Calculated properties

an extra He atom in amorphous Ta2N (in one cell, at the highest saddle of the easiest endless path, with nearby atoms Ta 1.91, Ta 1.95, N 2.13, Ta 2.21 Å away) was studied in r²SCAN (remark: a learned potential made the glass; no mode is imaginary here, as the unstable one also moves the host), where its vibrational frequency of He in the fixed host (lowest of three modes) equals 400 cm⁻¹, its vibrational frequency of He in the fixed host (middle of three modes) equals 544 cm⁻¹ and its vibrational frequency of He in the fixed host (highest of three modes) equals 773 cm⁻¹.